Simulation summary

Formula & System & Theory & DOS near E$_{F}$ (about ±0.4 eV) [states/eV per atom] & Degree of spin polarisation around E$_{F}$ [%] & Total magnetization of the cell [μB] & Maximum local spin moment [μB] \\
\hline
L12 InNi$_{3}$ & Mn-for-Ni substitution, dopant: Mn, 4.17% & r²SCAN & 0.722 & -43.20 & 10 & 3.784 \\